{"compound": "BaCoO2", "space_group": "P3121", "method": "r2SCAN+U", "crystallographic density D_x [g/cm³]": 5.63}
{"compound": "orthorhombic Re₃B", "space_group": "Cmcm", "method": "PBE", "crystallographic density D_x [g/cm³]": 18.88, "decomposition energy ΔE_d (compound minus competing phases) [meV per atom]": -22, "atomisation energy per atom [eV atom⁻¹]": 7.65, "DOS at E_F [per eV per atom]": 0.57, "measured": "density 19.4 g/cm³"}
{"compound": "Pd2HgSn3", "space_group": "R3m", "method": "r2SCAN", "calculated energy band gap [eV]": 0.00}
{"compound": "tetragonal CoMnO₄", "space_group": "I4₁md", "method": "r2SCAN", "crystallographic density D_x [g/cm³]": 5.57, "decomposition energy ΔE_d (compound minus competing phases) [meV per atom]": 25, "atomisation energy per atom [eV atom⁻¹]": 4.75, "DOS at E_F [per eV per atom]": 0.10}
{"compound": "rhombohedral Li₃BiS₃", "space_group": "R3c", "method": "r2SCAN", "modulus of elasticity in shear [GPa]": 20, "modulus of elasticity [GPa]": 49}
{"compound": "cubic Ta₂VRe", "space_group": "Fm3̄m", "method": "r2SCAN", "largest atomic magnetic moment [μ_B]": 0.80, "magnetization [T]": 0.15, "Fermi-level spin polarization magnitude [%]": 35, "lowest energy among non-FM spin configurations, referenced to FM [meV per magnetic atom]": 0.0}
{"compound": "orthorhombic PbCuO₂Br", "space_group": "Cmcm", "method": "r2SCANh", "magnetic moment per atom [Bohr magnetons per atom]": 0.00}
{"compound": "orthorhombic LiSbO₃", "space_group": "Pnna", "method": "r2SCAN", "magnetic moment per atom [Bohr magnetons per atom]": 0.00}
{"compound": "tetragonal Li₂EuSiS₄", "space_group": "I4̄2m", "method": "r2SCAN", "atomic volume [Å³/atom]": 20.0}
{"compound": "triclinic Ca₂MnO₂(OH)₃", "space_group": "P1̄", "method": "r2SCAN+U+rVV10", "heat of formation [eV atom⁻¹]": -2.16}
{"compound": "Rb2SmScTe4", "space_group": "R-3m", "method": "HSE06", "remark": "4f levels left out", "calculated smallest direct band-gap energy E_g,dir [eV]": 2.28}
{"compound": "TlCu2NbS4", "space_group": "Ama2", "method": "r2SCAN+rVV10", "magnetic moment per atom [Bohr magnetons per atom]": 0.00}
{"compound": "monoclinic VSI", "space_group": "P2₁/m", "method": "r2SCAN+rVV10", "magnetic moment per atom [Bohr magnetons per atom]": 0.67}
{"compound": "BaBe4O5", "space_group": "Pmn21", "method": "r2SCAN", "atomic volume [Å³/atom]": 11.3}
{"compound": "trigonal VI₂", "space_group": "P3̄m1", "method": "PBE+D3", "atomic volume [Å³/atom]": 30.1}
{"compound": "tetragonal KLiMgTe₂", "space_group": "I4̄m2", "method": "r2SCAN", "heat of formation [eV atom⁻¹]": -1.22}